formula, space group, system, method, remark, result
NiRh4Ti3, P4/mmm, -, LDA, "doubtful: the average over energy may be far from the value at the Fermi level itself, and can even change the other way", electronic density of states near the Fermi level (within about 0.2 eV) 0.579 states/eV per atom
Tl2PdIr2FeTi2, P-4m2, -, r²SCAN, -, electronic density of states near the Fermi level (within about 0.2 eV) 0.420 states/eV per atom; G_VRH 71.06 GPa; Young's modulus (Voigt–Reuss–Hill average) 189.5 GPa; elastic stiffness constant C11 248.3 GPa; elastic stiffness constant C12 149.9 GPa; elastic stiffness constant C13 162.8 GPa
CuCo2Zr3, P4/mmm, -, MS0, -, electronic density of states near the Fermi level (within about 0.2 eV) 1.011 states/eV per atom
Nb2Se3, P21/m, +3% shear deformation between [001] and [010], r²SCAN, -, electronic density of states near the Fermi level (within about 0.2 eV) 0.462 states/eV per atom; energy difference ΔE with respect to the unstrained lattice 2.679 meV per atom; σ_shear 1.380 GPa
Ti4Zr2GeAs2, Amm2, at a pressure of 4.5 GPa, r²SCAN, -, electronic density of states near the Fermi level (within about 0.2 eV) 0.424 states/eV per atom
SnNi5, Cmmm, -, AM05, -, electronic density of states near the Fermi level (within about 0.2 eV) 1.440 states/eV per atom
A15 PtCr3, Pm-3n, -, LDA, -, electronic density of states near the Fermi level (within about 0.2 eV) 1.348 states/eV per atom
AlPdLa, P-6m2, -, r²SCAN, -, electronic density of states near the Fermi level (within about 0.2 eV) 0.761 states/eV per atom; average Fermi velocity 4.651 10⁵ m/s